[HSE06] tetragonal CuIrTi2Zr2 in P4/mmm, No. 123, 1 + 1 superlattice: DOS within ~0.4 eV of EF = 0.419 states/eV per atom
[SCAN] trigonal GePbPt4Y2 in P-3m1, No. 164, 1 + 1 superlattice: DOS within ~0.4 eV of EF = 0.429 states/eV per atom
[r²SCAN+SOC] orthorhombic Si3Y in Cmcm, No. 63: DOS within ~0.4 eV of EF = 0.321 states/eV per atom
[PBEsol] hexagonal Pd2Te in P63/mmc, No. 194: DOS within ~0.4 eV of EF = 0.520 states/eV per atom
[PBEsol] rhombohedral Ag2In2SSeTe2 in R3m, No. 160, 1 + 1 superlattice: DOS within ~0.4 eV of EF = 0.313 states/eV per atom
[BEEF-vdW] trigonal Co2Cu2NbTi in P-3m1, No. 164: DOS within ~0.4 eV of EF = 1.029 states/eV per atom
[vdW-DF] hexagonal CuNi in P-6m2, No. 187, 3 + 3 superlattice: DOS within ~0.4 eV of EF = 1.005 states/eV per atom, spin polarisation of the electronic states near the Fermi level = -49.03 %, maximum spin magnetic moment on a single atom = 0.597 Bohr magnetons
[v2-sregTM] tetragonal Ag2Cu2GaInSc2 in P-4m2, No. 115, 2 + 2 superlattice: DOS within ~0.4 eV of EF = 0.367 states/eV per atom
[HSE06] monoclinic CuPdSe2Te2 in P2/m, No. 10, 1 + 1 superlattice: DOS within ~0.4 eV of EF = 0.372 states/eV per atom
[PBEsol] tetragonal Ni4Si in I4/m, No. 87: DOS within ~0.4 eV of EF = 1.155 states/eV per atom
[mBEEF] Hf3Ti3Te4Se2 in R32, 1 + 1 superlattice: DOS within ~0.4 eV of EF = 0.307 states/eV per atom
[optB86b-vdW] tetragonal AlCo2FeGaHfIr2 in P-4m2, No. 115, 1 + 1 superlattice: DOS within ~0.4 eV of EF = 0.722 states/eV per atom, spin polarisation of the electronic states near the Fermi level = -40.75 %, maximum spin magnetic moment on a single atom = 2.895 Bohr magnetons